Computed values

* RuNaO3 (space group #148): HSE06 theoretical lowest direct bandgap 2.33 eV
* Rh6KB3 (space group #189): r²SCAN cell volume per atom 16.9 Å³/atom
* HgNa2Te (space group #225): r2SCAN+rVV10 cell volume per atom 26.7 Å³/atom
* Os3TiSi2 (space group #164), (10-10) face: r²SCAN surface energy γ 2.60 J m-2
* PdZnSe2 (space group #131): r²SCAN incompressibility 76 GPa
* Ga2Ag2Te3Se (space group #5), (20-1) face: r2SCAN+rVV10 surface energy γ 0.45 J m-2
* Be4CaBaN4 (space group #125): r²SCAN cell volume per atom 11.9 Å³/atom
* 18H-SiC (space group #156): HSE06+D3 theoretical lowest direct bandgap 4.39 eV, mass density 3.31 g/cm³ [observed: SiC (cubic, F-43m): smallest direct gap 6.0 eV (300 K); SiC (moissanite (hexagonal), P63mc): density 3.2 g/cm³]
* Zn2AgLi3Ge2O8 (space group #81): r²SCAN net spin moment 0.00 μ_B/atom
* ZrHfCa2N4 (space group #10): r²SCAN mass density 6.42 g/cm³, formation energy ΔE_cp relative to the most competing phases 1 meV per atom, cohesive energy 6.21 eV per atom
* Ba4SrH4(CN2)3 (space group P4/mbm): an estimate of Ce³⁺'s light (r2SCAN+U ΔSCF and a learned potential's force constants, scaled to measurement) estimated Ce³⁺ 5d→4f emission energy 1.49 eV
* Sc24PtTe12S23 (space group #25): HSEsol cell volume per atom 24.1 Å³/atom